DFT results

Q: What does ωB97X-D3(BJ) give for gaseous ZrF4(PH3)⁻ (doublet, in loosely held pieces, anion of: tetrafluoro(phosphine)zirconium)?
A: The Hirshfeld charge on Zr is 0.49 e, the partial charge per F atom (Hirshfeld) is -0.35 e, the unpaired spin population on zirconium from Hirshfeld analysis is 0.91 and the Hirshfeld spin population on each F atom is 0.02.